First-principles data

ordered AlP0.4Sb0.6 (space group C2) by r2SCAN meta-GGA -> hole mass (harmonic mean over directions) 0.337 m_e, highest zone-centre vibration of the computed cell 406.1 cm⁻¹
VPb2Cl6 (space group C2/m) by LDA+U -> hole mass (harmonic mean over directions) 1.872 m_e, largest spin moment on one atom 2.674 μB
CsN3 (space group R-3m) by DFT-LDA -> hole mass (harmonic mean over directions) 1.512 m_e, shear modulus (Hill average) 2.37 GPa, Young's modulus (Hill average) 6.87 GPa, elastic constant C11 24.80 GPa, elastic constant C12 16.95 GPa
In2GaAs2P (space group Cm) by r2SCAN meta-GGA -> hole mass (harmonic mean over directions) 0.100 m_e
ScNbO4 (space group I41/a) by r2SCAN meta-GGA -> hole mass (harmonic mean over directions) 1.855 m_e, highest zone-centre vibration of the computed cell 792.3 cm⁻¹
CaCd2ZnTe4 (space group I-4) by DFT (PBEsol) -> hole mass (harmonic mean over directions) 0.364 m_e, shear modulus (Hill average) 8.95 GPa, Young's modulus (Hill average) 24.92 GPa, elastic constant C11 45.48 GPa, elastic constant C12 33.75 GPa
CsRbAuBi (space group Ama2) by r2SCAN meta-GGA (remark: doubtful) -> hole mass (harmonic mean over directions) 1.566 m_e
AsGaO2S (space group P4mm) by r2SCAN meta-GGA -> hole mass (harmonic mean over directions) 0.568 m_e